IrNiCu in I4mm, at a pressure of 7.5 GPa by MS0 -> volume 11.5 Å³ per atom
Be2CuGaTe4 in I-42m by PET-OMat-S (machine-learned potential) -> bulk modulus 52 GPa
ordered Rb1.5K0.5S in P-4m2 by BLYP -> formation energy -1.13 eV per atom
FePdAl2 in P4/mmm by DFT-HSE06 -> elastic constant C13 112.0 GPa, elastic constant C33 323.2 GPa, elastic constant C44 110.9 GPa, Poisson's ratio (Hill average) 0.257, longitudinal speed of sound in a polycrystal 6.790 km/s, transverse speed of sound in a polycrystal 3.883 km/s
HgZnS2 in Pna21 by HLE16 -> mean electronic relative permittivity 5.329, long-wavelength refractive index (mean over directions) 2.308
CoInSi in P2_1/m by MACE-MPA-0 (machine-learned potential) -> lowest optical phonon at the zone centre (negative if imaginary) 83.75 cm⁻¹
Cs2Sn2Br5Cl in Pmc2_1 by PET-OMAD-S+D3(BJ) (machine-learned potential) -> formation energy -1.50 eV per atom
ZrTaC2 in P4mm by DFT (LDA) (remark: doubtful: it includes the strain energy of another functional's geometry) -> formation energy -0.82 eV per atom